Simulation summary

Al2 Br4 Cl2 F4 H14 Mg2 O14 Zn5 (space group P-1, no. 2)
functional: r2SCAN+rVV10 with independent particles and HSE06's gap, at 589 nm
birefringence Δn at 589 nm for a photon energy below the direct gap: 0.620

potassium zinc aluminum sulfide KZnAlS3 (space group Cc, no. 9)
functional: r2SCAN, of the electrons alone, at long wavelengths
linear birefringence: 0.043
index of refraction: 2.040

Zn2GeSiAs4 (space group Pc)
functional: HSE
computed minimum direct band gap: 1.50 eV
computed Eg (with SOC): 1.26 eV
crystallographic density Dx: 4.96 g/cm³
E_compound − E_competing phases: 9 meV per atom

KGa5SnAsP5 (space group P3m1), (11-20) surface
functional: r²SCAN
electron work function: 4.56 eV

Bi4 F2 O1 Sr8 (space group I4/mmm, no. 139)
functional: r2SCAN+rVV10
net magnetic moment μ: 0.00 Bohr magnetons per atom

La1 P1 Se4 (space group I41/acd, no. 142)
functional: r²SCAN
computed Kane energy at the minimum direct band gap: 0.35 eV

CaZn9Si2 (space group I41/amd)
functional: r²SCAN
formation energy: -0.04 eV/atom

brannerite-type MnV2O6 (space group C2/m)
functional: PBEsol+U
static εr: 21.9

lithium silver fluoride Li3Ag2F4 (space group P-3m1, no. 164), (01-12) surface plane
functional: r²SCAN
electron work function: 4.91 eV

La1 N1 O2 Ti1 (space group I212121, no. 24)
functional: HSE
computed bandgap: 2.29 eV

Ga4SbAs3 (space group P-43m)
functional: G₀W₀@r2SCAN, with spin-orbit coupling where it matters, averaged at 300 K, over all directions
direction-averaged hole mass from G0W0: 0.34 m0

ordered Na0.5Li0.5N (space group Pnma, no. 62)
functional: r²SCAN
bulk modulus K: 52 GPa

Ba3Al3Ge2Si (space group P-62m), spin-orbit: if heavy
functional: linear response in r2SCAN
electron-phonon coupling strength: 1.37

3R-MoSe2 (space group R3m), carriers: electrons
functional: a model fitted to full electron-phonon transport (PBEsol, on bands fitted to HSE06's, with spin-orbit coupling)
remark: not converged
optimal orientation-averaged n-type S²σ from a model fitted to full e-ph matrix elements: 33 μW/(cm K²)

Ge3SiO8 (space group P-421m), (101) surface
functional: r²SCAN
E_surf: 1.31 J/m2

magnesium nitride Mg10N (space group P-3m1, no. 164)
functional: r²SCAN
bulk modulus K: 46 GPa